Q: What does PET-OMAD-S+D3(BJ) (machine-learned potential) give for As2Ga4PSb [#111]?
A: The enthalpy of formation is -0.2 eV/atom.

Task: estimate the vdW-DF2 result for As3GaIn2 [#44] (remark: doubtful: it includes the strain energy of another functional's geometry).
Answer: enthalpy of formation -0.2 eV/atom

Task: estimate the AM05 result for N5Nb3Zr2 [#139] (remark: doubtful: it includes the strain energy of another functional's geometry).
Answer: enthalpy of formation -1.6 eV/atom

Q: What does r²SCAN give for Al2Ge2O5 [P-3m1] (remark: doubtful: it includes the strain energy of another functional's geometry)?
A: The enthalpy of formation is -1.9 eV/atom.

Q: What does SCAN give for In3Ga2AlSb6 [Cm] (remark: doubtful: it includes the strain energy of another functional's geometry)?
A: The enthalpy of formation is -0.2 eV/atom.

Task: estimate the r²SCAN result for IrNiSi4 [#123].
Answer: enthalpy of formation -0.5 eV/atom

Q: What does r²SCAN give for LaHf2TaO8 [I-4]?
A: The enthalpy of formation is -3.6 eV/atom.

Task: estimate the PBE result for H4VZr [#166].
Answer: enthalpy of formation -0.3 eV/atom

Q: What does LDA give for Ag3Pd3Sn2 [#25]?
A: The enthalpy of formation is -0.3 eV/atom.

Task: estimate the PBE+U result for In2Cr4O9 [Pbam].
Answer: enthalpy of formation -2.0 eV/atom

Q: What does PBE give for LiCaAlSb2 [Pmmm]?
A: The enthalpy of formation is -0.1 eV/atom.

Task: estimate the PET-OMat-S (machine-learned potential) result for BaSnS3 [R3m].
Answer: enthalpy of formation -0.7 eV/atom

Task: estimate the PET-OMAD-S (machine-learned potential) result for Hf3N8Ti5 [#47].
Answer: enthalpy of formation -1.9 eV/atom

Q: What does LDA give for Ba2ZnMoO6 [Fm-3m] (remark: doubtful: it includes the strain energy of another functional's geometry)?
A: The enthalpy of formation is -2.7 eV/atom.

Q: What does PBE+rVV10L give for HfN8Si5 [#82]?
A: The enthalpy of formation is -1.1 eV/atom.

Q: What does rev-vdW-DF2 give for C3HfTa2 [#164] (remark: doubtful: it includes the strain energy of another functional's geometry)?
A: The enthalpy of formation is -0.8 eV/atom.